Crystal, Space group, System, Functional, Result
HfSSe, C2/m, "2D slab, 2 layers", PBE+D3(BJ), average nearest-neighbor distance ⟨dNN⟩ 2.581 Å; separation of the outermost nuclei along the surface normal 9.264 Å; mean layer spacing 6.001 Å
tantalum nitride (TaN), P-62m, "(10-10) face, 16.6 Å film", PBE, average nearest-neighbor distance ⟨dNN⟩ 2.093 Å; slab thickness between the outermost nuclei 14.73 Å; shortest nearest-neighbor distance 2.050 Å
titanium (Ti), -, "(0001)-cut slab, about 14 Å thick, with Ag for the outermost Ti", PBE, average nearest-neighbor distance ⟨dNN⟩ 2.832 Å; separation of the outermost nuclei along the surface normal 11.50 Å; distance from a substituted site to the nearest host atom in the film 2.873 Å
YLa(11-20) slab, P3m1, 7.4 Å film, PBE, average nearest-neighbor distance ⟨dNN⟩ 3.489 Å; slab thickness between the outermost nuclei 5.703 Å; shortest nearest-neighbor distance 3.417 Å
PtRu3(1 0 0) slab, Imm2, 6.8 Å film, r²SCAN, average nearest-neighbor distance ⟨dNN⟩ 2.567 Å; slab thickness between the outermost nuclei 5.614 Å; shortest nearest-neighbor distance 2.506 Å
TiSSe, P3m1, "2D slab, 4 layers", PBE+D3(BJ), average nearest-neighbor distance ⟨dNN⟩ 2.452 Å; separation of the outermost nuclei along the surface normal 20.32 Å; mean layer spacing 5.772 Å
GaV4S8(0 0 1) slab, F-43m, 14.4 Å film, PBEsol, average nearest-neighbor distance ⟨dNN⟩ 2.268 Å; slab thickness between the outermost nuclei 12.27 Å; shortest nearest-neighbor distance 2.198 Å
matlockite (PbFCl), P4/nmm, "(100) surface, 8.1 Å film", PBEsol, average nearest-neighbor distance ⟨dNN⟩ 2.509 Å; slab thickness between the outermost nuclei 6.234 Å; shortest nearest-neighbor distance 2.272 Å
TiRuO4, P-421m, "(100) surface, 9.3 Å film", r²SCAN, average nearest-neighbor distance ⟨dNN⟩ 1.867 Å; slab thickness between the outermost nuclei 9.103 Å; shortest nearest-neighbor distance 1.802 Å
nickel chromate (NiCrO4), C2/m, "2D slab, 1 layer", PBE+D3(BJ), average nearest-neighbor distance ⟨dNN⟩ 1.899 Å; separation of the outermost nuclei along the surface normal 1.908 Å; lattice parameter along the a axis 2.854 Å; b-axis lattice constant 4.938 Å
Pb3SSeTe(11-20) slab, P3m1, 6.6 Å film, PBE, average nearest-neighbor distance ⟨dNN⟩ 2.794 Å; slab thickness between the outermost nuclei 4.721 Å; shortest nearest-neighbor distance 2.541 Å
Zn2Na2S3(0 1 0) slab, P21/c, 7.1 Å film, PBEsol, average nearest-neighbor distance ⟨dNN⟩ 2.376 Å; slab thickness between the outermost nuclei 5.678 Å; shortest nearest-neighbor distance 2.184 Å
Sn2AgLi2, -, "(001)-cut slab, about 10 Å thick (on the ordered crystal's own axes), with Zn for the outermost Li", PBEsol, average nearest-neighbor distance ⟨dNN⟩ 2.721 Å; separation of the outermost nuclei along the surface normal 8.373 Å; distance from a substituted site to the nearest host atom in the film 2.648 Å
CoFeTaSc(1 1 0) slab, P4mm, 6.5 Å film, PBE, average nearest-neighbor distance ⟨dNN⟩ 2.554 Å; slab thickness between the outermost nuclei 4.745 Å; shortest nearest-neighbor distance 2.438 Å
FeMnB2, -, "(100)-cut slab, about 7 Å thick (on the ordered crystal's own axes), with Os for the outermost Fe", PBEsol, average nearest-neighbor distance ⟨dNN⟩ 1.950 Å; separation of the outermost nuclei along the surface normal 6.013 Å; distance from a substituted site to the nearest host atom in the film 2.104 Å
rhombohedral chromium tribromide, -, "2D slab, 2 layers", r2SCAN+rVV10, average nearest-neighbor distance ⟨dNN⟩ 2.504 Å; separation of the outermost nuclei along the surface normal 9.016 Å; mean layer spacing 6.144 Å
hexagonal FeGe, P6/mmm, "(10-10) surface, 15.8 Å film", PBE, average nearest-neighbor distance ⟨dNN⟩ 2.451 Å; slab thickness between the outermost nuclei 14.21 Å; shortest nearest-neighbor distance 2.412 Å
Pt3NiAl6, P3m1, "(11-20) surface, 6.2 Å film", PBEsol, average nearest-neighbor distance ⟨dNN⟩ 2.476 Å; slab thickness between the outermost nuclei 4.306 Å; shortest nearest-neighbor distance 2.375 Å
PbSn2Si(11-20) slab, R3m, 6.7 Å film, PBEsol, average nearest-neighbor distance ⟨dNN⟩ 2.719 Å; slab thickness between the outermost nuclei 5.465 Å; shortest nearest-neighbor distance 2.602 Å
ordered Ta0.5Nb0.5C(1 0 0) slab, C2/m, 15.7 Å film, PBEsol, average nearest-neighbor distance ⟨dNN⟩ 2.170 Å; slab thickness between the outermost nuclei 14.18 Å; shortest nearest-neighbor distance 2.065 Å
In2Ga3As5, C2, "(100) surface, 4.6 Å film", PBEsol, average nearest-neighbor distance ⟨dNN⟩ 2.582 Å; slab thickness between the outermost nuclei 3.556 Å; shortest nearest-neighbor distance 2.499 Å
Al2Ga2P3As(0 1 0) slab, Cm, 7.9 Å film, r²SCAN, average nearest-neighbor distance ⟨dNN⟩ 2.343 Å; slab thickness between the outermost nuclei 6.476 Å; shortest nearest-neighbor distance 2.314 Å
Al2GaPAs2, Imm2, "(100) surface, 4.0 Å film", PBEsol, average nearest-neighbor distance ⟨dNN⟩ 2.350 Å; slab thickness between the outermost nuclei 3.378 Å; shortest nearest-neighbor distance 2.280 Å
Al4TaTi(0 1 0) slab, Amm2, 3.9 Å film, PBE, average nearest-neighbor distance ⟨dNN⟩ 2.752 Å; slab thickness between the outermost nuclei 2.112 Å; shortest nearest-neighbor distance 2.654 Å